DFT results

Y dissolved in Pd at 750 K; r2SCAN meta-GGA; free energy of segregation to grain boundaries: -0.447 eV; segregation energy at the deepest site: -0.757 eV; volume added per dissolved atom: 8.849 Å³
B solute in hcp Co at 500 K; r2SCAN meta-GGA; free energy of segregation to grain boundaries: -0.927 eV; segregation energy at the deepest site: -1.279 eV; volume added per dissolved atom: 10.490 Å³
Bi dissolved in Ta at 700 K; r2SCAN meta-GGA; free energy of segregation to grain boundaries: -0.686 eV; segregation energy at the deepest site: -0.472 eV; volume added per dissolved atom: 5.975 Å³
Ni dissolved in Ir at 850 K; r2SCAN meta-GGA; free energy of segregation to grain boundaries: -0.227 eV; segregation energy at the deepest site: -0.307 eV; volume added per dissolved atom: -2.894 Å³
Hf dissolved in Au at 850 K; r2SCAN meta-GGA; free energy of segregation to grain boundaries: -0.206 eV; segregation energy at the deepest site: -0.239 eV; volume added per dissolved atom: 2.738 Å³
Pb in Ag at 650 K; r2SCAN meta-GGA; free energy of segregation to grain boundaries: -0.292 eV; segregation energy at the deepest site: -0.535 eV; volume added per dissolved atom: 10.377 Å³
O dissolved in Ir at 800 K; r2SCAN meta-GGA; free energy of segregation to grain boundaries: -1.238 eV; segregation energy at the deepest site: -1.461 eV; volume added per dissolved atom: 0.693 Å³
In dissolved in Ru at 400 K; r2SCAN meta-GGA; free energy of segregation to grain boundaries: -0.810 eV; segregation energy at the deepest site: -1.015 eV; volume added per dissolved atom: 5.855 Å³
V dissolved in Ru at 800 K; r2SCAN meta-GGA; free energy of segregation to grain boundaries: -0.167 eV; segregation energy at the deepest site: -0.204 eV; volume added per dissolved atom: -0.436 Å³
Tl dissolved in W at 900 K; r2SCAN meta-GGA; free energy of segregation to grain boundaries: -1.833 eV; segregation energy at the deepest site: -2.277 eV; volume added per dissolved atom: 4.899 Å³
Nb dissolved in Ag at 450 K; r2SCAN meta-GGA; free energy of segregation to grain boundaries: -0.105 eV; segregation energy at the deepest site: -0.136 eV; volume added per dissolved atom: 2.103 Å³
Se dissolved in Rh at 900 K; r2SCAN meta-GGA; free energy of segregation to grain boundaries: -1.079 eV; segregation energy at the deepest site: -1.529 eV; volume added per dissolved atom: 2.624 Å³